PBEsol predicts that trigonal IrNi [P-3m1, trigonal] (remark: doubtful) has a net magnetization of 0.03 Bohr magnetons per atom. r²SCAN predicts that NiCl [Fm-3m] has a net magnetization of 0.50 Bohr magnetons per atom. LDA predicts that cubic MoCu2Al [F-43m, cubic] has a net magnetization of 0.00 Bohr magnetons per atom. PBE gives tetragonal WRhCo2 [P4/mmm, tetragonal] (same cell size and shape as TaRhCo2) a net magnetization of 0.18 Bohr magnetons per atom. PBE gives hexagonal Ag3Rh [P-6m2, hexagonal] (same cell size and shape as Ru3Rh) (remark: doubtful) a net magnetization of 0.07 Bohr magnetons per atom. LDA+U predicts that trigonal LiTiTe2 [P-3m1, trigonal] has a net magnetization of 0.25 Bohr magnetons per atom. AM05 predicts that half-Heusler ZrCoSb (same cell size and shape as ZrCoBi) has a net magnetization of 0.00 Bohr magnetons per atom. RPBE gives TiNi2Zr [Fm-3m] (on the lattice of TiNi2Al) a net magnetization of 0.00 Bohr magnetons per atom. PBEsol gives tetragonal VZrTiN3 [I4mm, tetragonal] (same cell size and shape as HfZrTiN3) a net magnetization of 0.13 Bohr magnetons per atom. WC predicts that trigonal TaVCN [P3m1, trigonal] (same cell size and shape as TaNbCN) has a net magnetization of 0.23 Bohr magnetons per atom. r²SCAN predicts that hexagonal NiSe [P6_3/mmc, hexagonal] (same cell size and shape as NiS) has a net magnetization of 0.00 Bohr magnetons per atom. vdW-DF predicts that tetragonal NiAl [P4/mmm, tetragonal] (same cell size and shape as TiAl) has a net magnetization of 0.00 Bohr magnetons per atom. PBEsol predicts that Heusler HfNi2Al [Fm-3m, cubic] (same cell size and shape as HfNi2Ga) has a net magnetization of 0.00 Bohr magnetons per atom. PBE gives tetragonal NiCuAl2 [P4/mmm, tetragonal] (same cell size and shape as PtCuAl2) a net magnetization of 0.00 Bohr magnetons per atom. vdW-DF-C09 gives cubic Ru3Al [Fm-3m, cubic] a net magnetization of 0.30 Bohr magnetons per atom. LDA gives cubic VCl2 [Fm-3m, cubic] a net magnetization of 1.00 Bohr magnetons per atom.